* KLi3Cu4F12 in C2/m, No. 12: r2SCAN+U electrons per atom (filled shells, K 3p) 6.0, band centre from the valence band top (filled shells, K 3p) -10.40 eV, electrons per atom (filled shells, Cu 3d) 9.1, band centre from the valence band top (filled shells, Cu 3d) -2.74 eV, electrons per atom (filled shells, F 2p) 5.8, band centre from the valence band top (filled shells, F 2p) -2.84 eV
* PrZn2Al2 in I4/mmm: DFT (r2SCAN) electrons per atom (filled shells, Pr 5d) 2.6, band centre from the Fermi level (filled shells, Pr 5d) -1.98 eV, electrons per atom (filled shells, Zn 3d) 9.9, band centre from the Fermi level (filled shells, Zn 3d) -7.60 eV, electrons per atom (filled shells, Al 3p) 2.6, band centre from the Fermi level (filled shells, Al 3p) -3.07 eV
* C22H14F2 in P-1, No. 2: r2SCAN+rVV10 electrons per atom (filled shells, C 2p) 2.8, band centre from the valence band top (filled shells, C 2p) -4.75 eV, electrons per atom (filled shells, H 1s) 0.7, band centre from the valence band top (filled shells, H 1s) -5.82 eV, electrons per atom (filled shells, F 2p) 5.3, band centre from the valence band top (filled shells, F 2p) -6.01 eV
* Bi2IrSe4Cl in C2/m, No. 12: r2SCAN+rVV10 electrons per atom (filled shells, Bi 6s) 1.9, band centre from the valence band top (filled shells, Bi 6s) -10.37 eV, electrons per atom (filled shells, Bi 6p) 2.3, electrons per atom (filled shells, Ir 5d) 7.7, band centre from the valence band top (filled shells, Ir 5d) -2.38 eV, electrons per atom (filled shells, Se 4p) 4.4
* manganese thiogallate in Pm, No. 6: DFT (r2SCAN) electrons per atom (filled shells, Mn 3d) 5.3, band centre from the valence band top (filled shells, Mn 3d) -3.20 eV, electrons per atom (filled shells, Ga 4s) 1.0, band centre from the valence band top (filled shells, Ga 4s) -8.14 eV, electrons per atom (filled shells, Ga 4p) 1.7, electrons per atom (filled shells, S 3p) 4.7
* ScRh6SiP3 in P-6, No. 174: DFT (r2SCAN) electrons per atom (filled shells, Sc 3d) 1.8, band centre from the Fermi level (filled shells, Sc 3d) -2.94 eV, electrons per atom (filled shells, Rh 4d) 8.3, band centre from the Fermi level (filled shells, Rh 4d) -3.32 eV, electrons per atom (filled shells, Si 3p) 2.7, band centre from the Fermi level (filled shells, Si 3p) -4.87 eV
* NaY2RuO6 in P21/c: DFT (r2SCAN) electrons per atom (filled shells, Y 4d) 1.1, band centre from the valence band top (filled shells, Y 4d) -3.11 eV, electrons per atom (filled shells, Ru 4d) 5.5, band centre from the valence band top (filled shells, Ru 4d) -4.15 eV, electrons per atom (filled shells, O 2p) 4.9, band centre from the valence band top (filled shells, O 2p) -2.58 eV
* Gd(NO3)(OH)2 in P21, No. 4: r2SCAN+rVV10 electrons per atom (filled shells, Gd 5d) 1.1, band centre from the valence band top (filled shells, Gd 5d) -2.70 eV, electrons per atom (filled shells, Gd 4f) 7.1, band centre from the valence band top (filled shells, Gd 4f) -1.95 eV, electrons per atom (filled shells, N 2p) 1.8, band centre from the valence band top (filled shells, N 2p) -7.66 eV